Simulation summary

* Ba2LiScO4 (P4/mmm), +1% biaxial strain in the (001) plane, other dimensions held: DFT-PBEsol directionally averaged hole effective mass (harmonic mean) 0.950 m0, average of the two in-plane principal stresses (tension taken as positive) 2.123 GPa
* BaSr3F8 (R-3m), +1% biaxial strain in the (0001) plane, other dimensions held: WC (remark: doubtful) directionally averaged hole effective mass (harmonic mean) 2.916 m0
* WO3 (P21/c): WC (remark: doubtful) directionally averaged hole effective mass (harmonic mean) 2.277 m0
* TaBiCa₂O₆ (I4/m, no. 87): DFT-r2SCAN directionally averaged hole effective mass (harmonic mean) 0.491 m0
* AlGa₂PAs₂ (I-4m2, no. 119): DFT-PBEsol directionally averaged hole effective mass (harmonic mean) 0.171 m0, shear modulus (VRH average) 44.59 GPa, polycrystalline Young's modulus (Hill) 111.7 GPa, elastic modulus C11 143.1 GPa, elastic modulus C12 27.67 GPa
* Zn₃PbS₄ (R3m, no. 160), lattice parameters set to PbCd₃S₄ values: DFT-r2SCAN directionally averaged hole effective mass (harmonic mean) 0.602 m0
* Zn₂STe (P-4m2, no. 115): DFT-PBEsol directionally averaged hole effective mass (harmonic mean) 0.231 m0
* CdCl₂, nanosheet: DFT-PBE (remark: doubtful) directionally averaged hole effective mass (harmonic mean) 1.264 m0
* MgGeO2 (Cm): DFT-r2SCAN directionally averaged hole effective mass (harmonic mean) 1.764 m0
* A-type La₂O₃, biaxially strained by -3% in the (0001) plane: DFT-PBE directionally averaged hole effective mass (harmonic mean) 1.249 m0
* ZrSiC₂ (R3m, no. 160): DFT (LDA) directionally averaged hole effective mass (harmonic mean) 0.750 m0
* Li₄RbCsCl₆ (C2/m, no. 12), biaxially strained by -0.5% in the (001) plane: DFT-PBE directionally averaged hole effective mass (harmonic mean) 1.253 m0, strain energy 0.258 meV per atom, average of the two in-plane principal stresses (tension taken as positive) -0.238 GPa